formula	space group	theory	result
GaZn2CaSi	I-4m2, tetragonal	PET-OMat-S (machine-learned potential)	GH 15.19 GPa; Young's modulus (Voigt–Reuss–Hill average) 41.75 GPa; elastic stiffness c11 73.06 GPa; elastic stiffness c12 35.36 GPa; elastic stiffness c13 46.52 GPa; elastic stiffness c33 111.8 GPa
Pt2Nb3Ti4	P-3m1, trigonal	PET-OMat-S (machine-learned potential)	GH 67.82 GPa; Young's modulus (Voigt–Reuss–Hill average) 179.1 GPa; elastic stiffness c11 254.3 GPa; elastic stiffness c12 130.0 GPa; elastic stiffness c13 120.2 GPa; elastic stiffness c33 244.6 GPa
CuGe2As3	Cc, monoclinic	PBEsol	GH 35.26 GPa; Young's modulus (Voigt–Reuss–Hill average) 90.89 GPa; νH 0.289; polycrystalline longitudinal elastic wave velocity vl 4.649 km s⁻¹; transverse elastic wave velocity in the polycrystal 2.532 km s⁻¹; Debye temperature from elastic wave velocities 300.9 K
SnBe2SiSb4	I-4, tetragonal	PBEsol	GH 34.63 GPa; Young's modulus (Voigt–Reuss–Hill average) 86.26 GPa; elastic stiffness c11 90.78 GPa; elastic stiffness c12 40.95 GPa; elastic stiffness c13 38.84 GPa; elastic stiffness c33 89.56 GPa
Pb2GeTe2Se	C2/c, monoclinic	PET-OMAD-S (machine-learned potential)	GH 24.05 GPa; Young's modulus (Voigt–Reuss–Hill average) 61.26 GPa; highest Γ-point phonon frequency of the simulation cell 133.5 cm-1; νH 0.273; polycrystalline longitudinal elastic wave velocity vl 3.144 km s⁻¹; transverse elastic wave velocity in the polycrystal 1.756 km s⁻¹
Ga2InTe3	Cm, monoclinic	rVV10	GH 13.82 GPa; Young's modulus (Voigt–Reuss–Hill average) 34.91 GPa; νH 0.263
Ba4PBr5	Immm, orthorhombic	MACE-MPA-0+D3(BJ) (machine-learned potential)	GH 11.56 GPa; Young's modulus (Voigt–Reuss–Hill average) 29.91 GPa; highest Γ-point phonon frequency of the simulation cell 202.4 cm-1; νH 0.294; polycrystalline longitudinal elastic wave velocity vl 3.062 km s⁻¹; transverse elastic wave velocity in the polycrystal 1.655 km s⁻¹
CdCaBaAs2	Cmc21, orthorhombic	PET-OMat-S (machine-learned potential)	GH 25.37 GPa; Young's modulus (Voigt–Reuss–Hill average) 62.77 GPa; νH 0.237; polycrystalline longitudinal elastic wave velocity vl 3.826 km s⁻¹; transverse elastic wave velocity in the polycrystal 2.247 km s⁻¹; Debye temperature from elastic wave velocities 241.2 K
Pt8Ru	I4/mmm, tetragonal	PET-OMat-S (machine-learned potential)	GH 65.46 GPa; Young's modulus (Voigt–Reuss–Hill average) 179.9 GPa; elastic stiffness c11 330.6 GPa; elastic stiffness c12 175.7 GPa; elastic stiffness c13 209.6 GPa; elastic stiffness c33 296.2 GPa
Sn4MgSe5	C2/m, monoclinic	SevenNet-l3i5 (machine-learned potential)	GH 21.73 GPa; Young's modulus (Voigt–Reuss–Hill average) 56.43 GPa; highest Γ-point phonon frequency of the simulation cell 188.2 cm-1; νH 0.298; polycrystalline longitudinal elastic wave velocity vl 3.685 km s⁻¹; transverse elastic wave velocity in the polycrystal 1.976 km s⁻¹
GaFeCsF6	P312, trigonal	PET-OMat-S (machine-learned potential)	GH 12.76 GPa; Young's modulus (Voigt–Reuss–Hill average) 33.80 GPa; elastic stiffness c11 63.13 GPa; elastic stiffness c12 36.27 GPa; elastic stiffness c13 17.01 GPa; elastic stiffness c33 38.74 GPa
NbK3O2S2	Fmm2, orthorhombic	HSE06	GH 8.83 GPa; Young's modulus (Voigt–Reuss–Hill average) 22.39 GPa; νH 0.268; polycrystalline longitudinal elastic wave velocity vl 3.484 km s⁻¹; transverse elastic wave velocity in the polycrystal 1.963 km s⁻¹; Debye temperature from elastic wave velocities 214.8 K
Pb4SrSe4S	Immm, orthorhombic	PET-OMat-S (machine-learned potential)	GH 23.95 GPa; Young's modulus (Voigt–Reuss–Hill average) 61.22 GPa; highest Γ-point phonon frequency of the simulation cell 180.6 cm-1; alloy formation enthalpy from the Immm parent compounds SrPb4Se5 and SrPb4S5 2.028 meV per atom; νH 0.278; polycrystalline longitudinal elastic wave velocity vl 3.321 km s⁻¹
In4AuAgYb2	Amm2, orthorhombic	r²SCAN	GH 33.51 GPa; Young's modulus (Voigt–Reuss–Hill average) 85.89 GPa; alloy formation enthalpy from the Cmcm parent compounds YbAuIn2 and YbAgIn2 3.460 meV per atom; νH 0.281; polycrystalline longitudinal elastic wave velocity vl 3.341 km s⁻¹; transverse elastic wave velocity in the polycrystal 1.843 km s⁻¹
SnAg2S2Te	Cmc21, orthorhombic	PBEsol	GH 13.46 GPa; Young's modulus (Voigt–Reuss–Hill average) 37.26 GPa; νH 0.384; polycrystalline longitudinal elastic wave velocity vl 3.582 km s⁻¹; transverse elastic wave velocity in the polycrystal 1.556 km s⁻¹; Debye temperature from elastic wave velocities 176.2 K
Mg2GePbP4	I-4	MACE-MPA-0 (machine-learned potential)	GH 18.74 GPa; Young's modulus (Voigt–Reuss–Hill average) 51.22 GPa; elastic stiffness c11 81.65 GPa; elastic stiffness c12 56.02 GPa; elastic stiffness c13 55.80 GPa; elastic stiffness c33 79.56 GPa